Computed values

Within GGA-PBEsol, Na₂TaNbO₆ (space group Amm2, orthorhombic) is found to have a formation energy from the elements of -2.46 eV/atom. Within HSE06@PBE, LuGa₂AlO₆ (space group Cm, monoclinic) is found to have a calculated min. direct gap of 4.776 eV. SiGe (space group P63/mmc) (+2.4% uniaxial strain along [11-20]) was studied in GFN1-xTB (tight binding), where its calculated band gap equals 0.15 eV. In experiments on Si0.5Ge0.5 (alloy, amorphous), the optical gap is 1.43 eV (film, hydrogenated a-Si,Ge:H, about 50 at.% Ge, magnetron sputtered, Tauc plot). Within GGA-PBEsol, WMoRuCo (space group Pmmm, orthorhombic) (on the lattice of NbMoRuCo) is found to have a magnetic moment of 0.00 Bohr magnetons per atom. A sheet of GeSb2Te4 was studied in GGA-PBE (remark: doubtful), where its valence band maximum below the vacuum level equals 5.14 eV. Within PBE+D3(BJ), SnZnO₂ (space group P4mm, tetragonal) (remark: doubtful) is found to have an average electron effective mass of 0.32 m₀. Within GGA-PBEsol, YScInN3 (space group I4mm) (+2% biaxial strain in the (100) plane) is found to have a strain energy of 11.35 meV atom⁻¹ and a ⟨σ∥⟩ (tension positive) of 6.872 GPa. WCrS6 (space group P4/mmm) was studied in GGA-PBEsol (remark: doubtful: the run may have ended in a false, metastable or unconverged electronic or spin state), where its formation energy from the elements equals 0.10 eV/atom. Within GGA-PBE, La2AgCuSb4 (space group P-4m2) is found to have a lattice constant a of 4.411 Å, a c-axis lattice parameter of 10.74 Å, a density ρ of 7.443 g/cm^3 and a mean nearest-neighbour distance of 2.999 Å. Within PET-OMAD-S (machine-learned potential), Pb2Cd2SnS5 (space group R3m) (remark: without LO-TO splitting) is found to have a highest-frequency Γ mode without LO–TO splitting of 238 cm-1. TiWCN (space group P3, trigonal) (at 10 GPa) was studied in TPSS, where its DOS near EF (about ±0.4 eV) equals 0.341 states/eV per atom. Sn₃C₂Ge (space group P3m1, trigonal) was studied in DFT-LDA (remark: doubtful: the k-mesh, or the interpolation on it, may be too coarse), where its DOS near EF (about ±0.2 eV) equals 0.253 states/eV per atom. Within r²SCAN, ZrTi₃N₄ (space group Cmmm, orthorhombic) is found to have a V/N of 10.2 A^3/atom. ZnB₄Ge (space group Pmmm, orthorhombic) was studied in GGA-PBE, where its DOS near EF (about ±0.2 eV) equals 0.209 states/eV per atom. Cr2AgTe4 (space group Fd-3m) was studied in GGA-PBEsol, where its magnetic moment equals 0.78 Bohr magnetons per atom. Within GGA-PBE, Li₃GeC₂ (space group Imm2, orthorhombic) (remark: doubtful) is found to have an orientationally averaged effective hole mass (harmonic average) of 0.981 m₀.